## rubidium chromium selenide (RbCrSe2) in R-3m, (11-20) surface plane, 5.7 Å thick film
r²SCAN results
surface energy: 0.51 J/m²

## ZnGeO3 in Pnma, (001) surface plane, 7.5 Å thick film
PBEsol results
ionization energy: 7.08 eV

## intermetallic BaPd2Bi3 in R-3m, point defect Bi_i (q = 0), supercell of 24 atoms
PBEsol results
density of states within about 0.4 eV of the Fermi level: 0.329 states/eV per atom

## francium cadmium chloride (FrCdCl3) in Pm-3m, point defect Cd_i (q = 0), supercell of 40 atoms
r²SCAN results
largest shift of a host atom: 0.579 Å